Simulation summary

PBEsol on HSE06 geometries predicts that a native nitrogen interstitial neighboring a scandium substitutional on gallium (Nᵢ–Sc_Ga) in wurtzite gallium nitride (charge 0, spin 1/2, about C1 symmetry, nucleus: Ga with 4 N at 1.92 to 1.94 Å, 2.75 Å from the atom with the most spin) (remark: the isotropic part lacks core polarization) has a Fermi contact term for ⁶⁹Ga of 171 MHz and a b(⁶⁹Ga) (axial hf term, A∥ = a + 2b) of 18.9 MHz.